Ta₅Ge₃ (space group Fmmm), V_Ta⁰ center (11-fold site), supercell of 32 atoms
functional: GGA-PBEsol
density of states N(E) averaged over approximately EF ± 0.4 eV: 0.361 states/eV per atom